ordered Mg0.125Cd0.875Te (#216) was studied in HSEsol, where its formation energy per atom equals -0.6 eV/atom.
Within DFT (r2SCAN), CaAgVO4 (#62) is found to have a formation energy per atom of -2.4 eV/atom.
ZrTiC2 (R-3m) was studied in DFT (r2SCAN), where its formation energy per atom equals -0.9 eV/atom.
Within r2SCAN+rVV10, In5Te3 (#63) is found to have a formation energy per atom of -0.2 eV/atom.
ordered In0.5Ga1.5O3 (#8) was studied in DFT (r2SCAN), where its formation energy per atom equals -2.0 eV/atom.
Within DFT (r2SCAN), CuSb (P63/mmc) is found to have a formation energy per atom of 0.0 eV/atom.
SrSnGeO5 (#15) was studied in hybrid DFT (HSE06), where its formation energy per atom equals -2.1 eV/atom.
Within DFT (r2SCAN), MgZn2-type DyMg2 is found to have a formation energy per atom of -0.1 eV/atom.
Within DFT (r2SCAN), KZn4Sb3O12 (#146) is found to have a formation energy per atom of -1.7 eV/atom.
Within DFT (r2SCAN), Zr2Be2In (#127) is found to have a formation energy per atom of -0.3 eV/atom.
Within DFT (r2SCAN), Na2CaP4O12 (#125) is found to have a formation energy per atom of -2.6 eV/atom.
Within DFT (r2SCAN), Fe3RhAs8 (#10) is found to have a formation energy per atom of -0.2 eV/atom.
Within DFT (r2SCAN), Pd5InAs (#123) is found to have a formation energy per atom of -0.5 eV/atom.
ScMo2O6 (#136) (without spin polarization) was studied in DFT (r2SCAN), where its formation energy per atom equals -2.5 eV/atom.
MgGeO3 ilmenite was studied in r2SCAN+rVV10, where its formation energy per atom equals -2.4 eV/atom. When MgGeO3 (phase not stated) is measured, the formation enthalpy is -1208.3 kJ/mol (298 K).
Within r2SCAN+U, Ni34Ti3O40 (I4/mmm) is found to have a formation energy per atom of -1.4 eV/atom.